{"compound": "bare Ru(0001)", "system": "reaction HfCl4 → HfCl3* + Cl* at a full inhibitor layer of aniline (bound by aniline → C6H6N* + ½ H2; 1.9 per nm²), less one molecule per cell,, 1.57 nm² cell", "method": "r²SCAN+rVV10", "remark": "not checked against measurements", "TS energy relative to separated reactants [eV]": -2.85, "energy barrier with respect to the adsorbed state [eV]": 0.60, "E_TS(inhibited) − E_TS(uninhibited), each at its best site [eV]": -0.03, "E(adsorbed products) − E(separated reactants) [eV]": -3.00}
{"compound": "Ag/1H-MoS2 free-standing monolayer with two adjacent top-face S monovacancies (one Ag atom)", "system": "adsorption site on approach from below", "method": "r²SCAN+rVV10", "remark": "this method missed its lab check", "z coordinate relative to the sheet's mid-plane [Å]": -3.45}
{"compound": "RhCl3 on the (211) surface of rhodium", "method": "detailed balance with unit sticking on RPBE//rev-vdW-DF2", "remark": "the same calculation in rev-vdW-DF2 missed its lab check on binding energies; some starts fell apart, so it may be short-lived", "log10 k_des (s⁻¹) at 200 °C": -26.3, "log10 k_des (s⁻¹) at 300 °C": -18.6, "log10 k_des (s⁻¹) at 400 °C": -13.2}
{"compound": "the reaction C2H5* + O* → C2H4* + OH* on Cu(111)", "method": "r²SCAN+rVV10//rev-vdW-DF2", "remark": "the same calculation in rev-vdW-DF2 missed its lab check", "E_a relative to separately adsorbed reactants [eV]": 0.77}
{"compound": "low-density a-SiO2", "system": "reaction Si-O + H2O → Si-OH + H-O of one molecule with one Si-O bond, one typical bond, r = 1.63 Å, θ(Si–O–Si) = 127°, nearest neighbors of attacked Si: 4 O, of leaving O: 2 Si", "method": "r²SCAN+rVV10", "remark": "this method missed its lab check on reaction energies; the glass is a bond-switching model; other bonds change too", "reaction free energy ΔG (T = 25 °C, p = 1 bar for each gas) [eV]": 0.92, "reaction free energy ΔG (T = 400 °C, p = 1 bar for each gas) [eV]": 1.55, "reaction free energy ΔG (T = 900 °C, p = 1 bar for each gas) [eV]": 2.35}
{"compound": "low-density amorphous structure of InGaZnO4 at 4.75 grams per cubic centimetre", "system": "In atom (neighbours O at 2.09, 2.09, 2.14, 2.15 and 2.20 Å; nearest metal Ga at 2.79 Å; 4.57 Å from the defect) at an O vacancy (charge +1; the missing O was bonded to 1 In and 2 Ga; nearest metals Ga at 1.9 Å, In at 2.2 Å, Ga at 2.6 Å, Zn at 3.2 Å and Zn at 3.3 Å)", "method": "LAK on r²SCAN geometries", "remark": "not checked against measurements; a learned potential made the glass; the isotropic part lacks core polarization; this form is never the stable one in HSE06", "isotropic ¹¹⁵In HFCC [MHz]": 128, "weakest principal hyperfine coupling to the indium-115 nucleus [MHz]": 124, "¹¹⁵In hyperfine interaction along the principal axis of second-strongest coupling [MHz]": 124, "largest-magnitude principal value of the ¹¹⁵In hyperfine tensor [MHz]": 135}
{"compound": "Ta(NtBu)(NEt2)3 adsorbed on W(110), with half a layer of O in threefold hollows (2×1)", "system": "non-dissociative adsorption, θ = 0.59 nm⁻²", "method": "rev-vdW-DF2", "shortest bond from adsorbate Ta to surface O [Å]": 2.35}
{"compound": "1.56 at.% Te-substituted Si (Fd-3m, impurity density 7.7×10²⁰ cm⁻³)", "system": "periodically repeated neutral dopants, lattice constants fixed at the undoped r2SCAN values, no SOC", "method": "LAK on r²SCAN geometries", "remark": "not checked against measurements", "shift of the valence band maximum on doping, referenced to the host atomic cores [eV]": -0.085, "retained spectral weight at the valence band maximum (VBM) [%]": 98, "Te-projected weight of the valence-band edge [%]": 2.7, "shift of the conduction band minimum on doping, referenced to the host atomic cores [eV]": -0.194, "spectral weight retained by the conduction band edge [%]": 76, "Te share of the CB edge [%]": 10}
{"compound": "Si-doped t-HfO2 (P42/nmc, 6.25% Si on cation sites)", "system": "ε_xx = ε_yy = -2% referred to the polar phase's (001) plane, this phase's own lowest-energy orientation, one SQS realization, Hf30Si2O64", "method": "r2SCAN", "remark": "the same calculation in r2SCAN+rVV10 missed its lab check; the tetragonal cell is distorted, and is tetragonal only on average", "energy referenced to the polar Pca21 film [meV per formula unit]": -26.7}
{"compound": "Pca2₁ HfO2 with 3.12% Mg on cation sites, compensated by vacancies on 1.56% of O sites", "system": "(001) thin film, in-plane biaxial strain -3%, one Hf31MgO63 quasirandom supercell, homogeneous ferroelectric switching with the path passing through the tetragonal polymorph", "method": "r²SCAN+rVV10", "remark": "not checked against measurements", "polarization switching barrier [meV per formula unit]": 74.5, "end-point energy difference of the switching path (final minus initial) at fixed dopant arrangement [meV per formula unit]": 13.5, "spontaneous polarization P_s (half the switched charge along c) [μC cm⁻²]": 59.0}
{"compound": "gaseous Mg(thd)2", "system": "name: bis(2,2,6,6-tetramethyl-3,5-heptanedionato)magnesium", "method": "ωB97M-V//ωB97X-D3(BJ)", "C 2p AO contribution to the excess-electron MO (optimized anion) [%]": 70, "O 2p AO contribution to the excess-electron MO (optimized anion) [%]": 23, "share of the attached electron's orbital in the relaxed anion not accounted for by the isolated atoms' occupied shells [%]": 4, "RMS radius of the excess-electron orbital in the relaxed anion [Å]": 2.1}
{"compound": "amorphous Ga2O3", "system": "O atom (neighbours Ga at 1.83 Å (which has 3 O), Ga at 1.88 Å (5 O), Ga at 1.98 Å (5 O); 2.91 Å from the defect) at an O vacancy (charge +1; the missing O was bonded to 3 Ga; nearest metals Ga at 1.9 Å, Ga at 2.2 Å, Ga at 2.6 Å, Ga at 2.7 Å and Ga at 2.9 Å)", "method": "LAK on r²SCAN geometries", "remark": "a learned potential made the glass; this form is never the stable one in HSE06", "l = 0 component of the spin population in the atom's PAW augmentation sphere [electrons]": 0.004, "p component of the local spin magnetization in the PAW sphere [electrons]": 0.064}
{"compound": "O interstitial in amorphous In-Ga-Zn-O (In:Ga:Zn = 1:3:2)", "system": "at a site where it rests at charge 0 as a peroxide ion, with O bonded to Ga at 1.88 Å, Zn at 2.08 Å, and O bonded to Ga at 1.84 Å", "method": "r2SCAN", "remark": "a learned potential made the glass; not checked against measurements, and a related check on crystals missed; one site in one model", "(0/-2) level relative to the valence band maximum [eV]": 0.52}
{"compound": "splitting of adsorbed N2 into 2 adsorbed nitrogen atoms on the molybdenum (110) surface carrying 7.1 NH species per square nanometer", "system": "cell cross-section 1.12 nm^2", "method": "harmonic transition-state theory on optB88-vdW//rev-vdW-DF2", "remark": "the same calculation in rev-vdW-DF2 missed its lab check on clean surfaces' barriers; the layer has a lower arrangement that the search missed; the layer rearranges into a higher form than its reference, and a lower one may exist; the search may have missed a lower arrangement of the layer", "log10(k_f/s⁻¹) at 200 °C": 6.5, "log10(k_f/s⁻¹) at 300 °C": 7.7, "log10(k_f/s⁻¹) at 400 °C": 8.5, "log10 of the site-normalized backward rate constant in s⁻¹ at unit coverages, 300 °C": -11.2}
{"compound": "2H-WS2 (P63/mmc) with V on 12.5% of the W sites (2.3×10²¹ cm⁻³)", "system": "bulk layered crystal, periodic array of neutral dopants, at the undoped r2SCAN+rVV10 lattice, no spin-orbit coupling", "method": "LAK on r²SCAN+rVV10 geometries", "remark": "not checked against measurements", "energy of the conduction valley at 0.25 of the way from K to H relative to the band edge (undoped host) [eV]": 0.162, "change on doping in the energy of the conduction valley at 0.25 of the way from K to H relative to the band edge [eV]": -0.116}
{"compound": "Pca2₁ Hf0.5Zr0.5O2 with 18.8% Er on cation sites, compensated by vacancies on 4.69% of O sites", "system": "σ = 0, Hf13Zr13Er6O61 SQS (one configuration), monodomain, direction 1 = longest axis, direction 3 = +P defined from the fluorite structure", "method": "LDA", "remark": "not checked against measurements; the polar phase is strongly distorted; a more distorted form of the stress-free polar phase is lower", "stress-form piezoelectric constant (e31) [C m⁻²]": 3.29, "stress-form piezoelectric constant (e32) [C m⁻²]": -0.11, "stress-form piezoelectric constant (e15) [C m⁻²]": 0.20, "stress-form piezoelectric constant (e24) [C m⁻²]": 0.99}
{"compound": "a-In–Ga–Zn–O with cation ratio In:Ga:Zn = 2:3:1", "system": "O atom (bonded to 1 In, 1 Ga and 1 Zn; to 1 In, 2 Ga and 1 Zn without the defect; 3.30 Å from the defect) at an O vacancy (charge +2; the missing O was bonded to 2 Ga and 1 Zn; nearest metals Zn at 1.6 Å, Ga at 2.4 Å, Ga at 2.7 Å, Zn at 3.5 Å and Ga at 3.5 Å)", "method": "r2SCAN", "remark": "such values missed their lab check; a learned potential made the glass; the sign means little, as η is near 1", "nuclear quadrupole coupling constant C_Q of ¹⁷O [MHz]": 1.42, "asymmetry parameter η of the electric field gradient tensor": 0.94}
{"compound": "HfOsP", "space_group": "P-62m, No. 189", "system": "r2SCAN-optimized geometry", "method": "r²SCAN with spin–orbit coupling + Boltzmann transport with a constant mean free path", "remark": "the same calculation in r2SCAN missed its lab check; a component's sign depends on the scattering that is assumed; so anisotropic that a polycrystal's value can lie far from the mean", "normal Hall coefficient at 295 K (low field along a, negative for n-type conduction) [×10⁻¹⁰ m³/C]": -0.789, "low-field ordinary Hall coefficient R_H at 295 K for B ∥ c [×10⁻¹⁰ m³/C]": 11.1, "direction-averaged ordinary low-field Hall coefficient R_H at 295 K (negative for electrons) [×10⁻¹⁰ m³/C]": 3.17}
{"compound": "Si(100)(2×1)-H, one H atop each dimer atom", "system": "etch step Cl2(g) → Cl (on a further Si) + Cl (on the site's own Si and its neighbour Si), with the surface's Si-Si (the named bond) parted (the first reaction of Cl2 near the Si-Si dimer bond of (*Si)2(*SiH)SiCl), 1.18 nm^2 surface supercell", "method": "r²SCAN+rVV10", "Cl-Cl distance at the transition state, a bond that the reaction breaks [Å]": 2.18, "minimum possible magnitude of the TS imaginary frequency [1/cm]": 109}
{"compound": "amorphous HfO2 with 6.7 OH groups/nm²", "system": "Si atom (bonded to 2 N and 2 C) of intact adsorbed SiMe2(NMe2)2, 0.84 nm⁻² coverage", "method": "HSE06 ΔSCF on r²SCAN+rVV10 geometries", "remark": "not checked against measurements; one small patch, and a learned potential made the glass", "Si 2p3/2 binding energy shift with respect to Si bound to 2 N and 2 C in gas-phase bis(dimethylamino)dimethylsilane [eV]": -0.35}
{"compound": "one added water molecule (whole or as two hydroxyls) in amorphous In-Ga oxide (In:Ga = 1:2)", "system": "at a site beside a void where it rests at charge 0 as two hydroxyls, with O bonded to In at 2.12 Å, In at 2.17 Å, and O bonded to Ga at 1.93 Å, In at 2.19 Å, Fermi level at the conduction band minimum, against water vapour", "method": "r2SCAN", "remark": "a learned potential made the glass; not checked against measurements, and a related check on crystals missed; without dispersion; one site in one model", "formation energy of the defect in the 0 charge state [eV]": -0.91}
{"compound": "reaction TiH2Cl(g) + e⁻ → TiH2(g) + Cl⁻(g)", "method": "ωB97M-V//ωB97X-D3(BJ)", "remark": "not checked against measurements", "reaction threshold energy from thermochemistry at 0 K [eV]": 1.07}
{"compound": "Ta(CH3O)(NH)(a) + H(a) → Ta(NH)(a) + CH3OH(a) on an ε-TaN(10-11) slab terminated by N atoms", "method": "harmonic transition-state theory on RPBE//rev-vdW-DF2", "remark": "only an estimate, as no saddle converged", "200 °C forward rate constant per site at unit coverages, log10(k/s⁻¹)": -16.1, "300 °C forward rate constant per site at unit coverages, log10(k/s⁻¹)": -10.9, "400 °C forward rate constant per site at unit coverages, log10(k/s⁻¹)": -7.2, "log10 of the site-normalized backward rate constant in s⁻¹ at unit coverages, 300 °C": 10.0}
{"compound": "Ru(PH3)⁺ + CO + 2e⁻ channel in electron ionization of gas-phase Ru(CO)(PH3)", "method": "ωB97M-V//ωB97X-D3(BJ)", "remark": "not checked against measurements; a ground state's spin is unsure", "reaction threshold energy from thermochemistry at 0 K [eV]": 8.12}